DFT results

- Co-Ni-Cu compound CoNiCu2 in P3m1, trigonal, neutral cobalt vacancy defect (Vac_Co), 36-atom cell, from the pure elements: DFT-PBEsol formation energy 1.66 eV
- strontium hafnium vanadium oxide SrHfV2O8 in P-3m1, trigonal, neutral oxygen vacancy defect (Va_O) (1-fold site), 36-atom cell, from the pure elements: DFT-r2SCAN formation energy 4.75 eV
- AsAuO3 in C2/m, monoclinic, neutral gold-on-arsenic antisite (Au_As), 30-atom cell, from the pure elements: SevenNet-l3i5 (machine-learned potential) formation energy 4.25 eV
- TaPtSSe3 in P3m1, neutral Se-on-S antisite, 24-atom cell, from the pure elements: HSE06+D3(BJ) (remark: doubtful: it includes the strain energy of another functional's geometry) formation energy 0.29 eV
- Sc-Ru-Ga compound ScRuGa in P-62m, hexagonal, neutral gallium vacancy defect (Vac_Ga) (next to 3 Ru and 6 Sc), 27-atom cell, from the pure elements: DFT (LDA) (remark: doubtful: it includes the strain energy of another functional's geometry) formation energy 2.57 eV
- Ga3In5Se7Te in Pm, monoclinic, neutral selenium-on-gallium antisite (Se_Ga) (site 3 of 3), 32-atom cell, from the pure elements: HSE06+D3(BJ) (remark: doubtful: it includes the strain energy of another functional's geometry) formation energy 2.23 eV
- Ba2CuF2O2 in I4/mmm, tetragonal, neutral barium vacancy defect (Vac_Ba), 35-atom cell, from the pure elements: DFT-HSE06 (remark: doubtful: it includes the strain energy of another functional's geometry) formation energy 6.41 eV
- Al3As3InSb in C2, monoclinic, neutral arsenic-on-aluminum antisite (As_Al) (next to 2 As and 2 Sb), 48-atom cell, from the pure elements: DFT-PBEsol formation energy 1.77 eV
- titanium tin oxide Ti6Sn2O in P-3m1, trigonal, neutral titanium vacancy defect (Vac_Ti), 27-atom cell, from the pure elements: DFT-PBEsol formation energy 1.62 eV
- tantalum niobium oxide Ta3NbO10 in P1, triclinic, neutral oxygen vacancy defect (Vac_O) (site 8 of 10), 28-atom cell, from the pure elements: SevenNet-l3i5+D3(BJ) (machine-learned potential) formation energy 6.08 eV
- Br6GePb2 in P-31m, trigonal, neutral lead-on-bromine antisite (Pb_Br), 27-atom cell, from the pure elements: rVV10 (remark: doubtful) formation energy 2.84 eV
- Ag2ZnSiTe4 in I-42m, neutral Ag vacancy, 32-atom cell, from the pure elements: DFT-r2SCAN formation energy 0.32 eV